formula, space group, case, functional, remark, result
nickel, Fm-3m, "non-close-packed step running along [11-2] on the (111) surface, obtained from the unreconstructed stepped (243) surface with single-layer steps and 7.3 Å terraces", r2SCAN+rVV10 on rescaled PBEsol geometries, this method missed its lab check, E_step per period along the step 885 meV; step energy per unit length 208.2 meV/Å
titanium nitride, Fm-3m, "square-microfaceted, densely packed step (type A) on the (111) surface, terminated by Ti atoms,, single-layer unreconstructed step on the (223) vicinal, terrace width 12.0 Å, second most stable termination in PBEsol at mid-range chemical potentials, lowest-CN site Ti (CN = 3), ΔN_N = +0.33 per period relative to the stoichiometric crystal and terraces", r2SCAN+rVV10 on rescaled PBEsol geometries, "this method missed its lab check; run without spin, though a magnetic state lies lower; the unreconstructed terrace may be unstable against steps", step-edge formation energy per repeat (Δμ at the centre of the window between the elemental limits) -429 meV; step formation energy β per unit length (chemical potentials halfway between the elemental limits) -143.4 meV/Å; titanium-rich step-edge formation energy per repeat (μ_Ti at its pure-element value) 252 meV; nitrogen-rich step-edge formation energy per repeat (μ_N at its pure-element value) -1111 meV